Simulation summary

When BaBiCuF₇ in C2/m is calculated with r2SCAN meta-GGA, the density is 6.33 g/cm³ and the cohesive energy is 4.30 eV/atom.